Task: estimate the LDA result for Hf3VCN3 (Amm2) (+4.5% shear strain between [010] and [001]).
Answer: magnetic moment 0.0 μB/atom

Q: What does GGA-PBE give for Co3Pd (P-6m2, No. 187) (on the lattice of Co3Cu)?
A: The magnetic moment is 1.3 μB/atom.

Task: estimate the GGA-PBE result for HfMoS8Zr2 (C2/m, No. 12).
Answer: magnetic moment 0.1 μB/atom

Q: What does GGA-PBEsol give for Co5Pd2 (C2/m, No. 12)?
A: The magnetic moment is 1.3 μB/atom.

Task: estimate the r²SCAN result for Li5Mn5O12Sn2 (C2, No. 5).
Answer: magnetic moment 1.0 μB/atom

Experiment gives BiFeO3 (perovskite) a saturation moment per atom of 0.01 μB (in a saturating field, 5 K, weak ferromagnetism of canted antiferromagnet, epitaxial film, SQUID magnetometry).
Q: What does GGA-PBE give for rhombohedral bismuth ferrite (at 2 GPa)?
A: The magnetic moment is 0.0 μB/atom.

Q: What does r²SCAN give for GaMnO6Sr3 (C2/c, No. 15)?
A: The magnetic moment is 0.0 μB/atom.

Q: What does GGA-PBE give for Cr5Mn3Nb2Zr2 (P63/mmc, No. 194)?
A: The magnetic moment is 0.2 μB/atom.

Task: estimate the GGA-PBE result for CuFe2Ni2Pt3 (Pmmm, No. 47) (remark: not the ground state).
Answer: magnetic moment 1.1 μB/atom

Q: What does vdW-DF give for AgMnO2 (P63/mmc, No. 194) (remark: not the ground state)?
A: The magnetic moment is 1.0 μB/atom.

Task: estimate the mBJ result for Na2CoGeO4 (Pmn21) (spins ferromagnetic).
Answer: magnetic moment 0.4 μB/atom

Task: estimate the MS2 result for FeAs (P63/mmc) (started as P63/mmc).
Answer: magnetic moment 0.3 μB/atom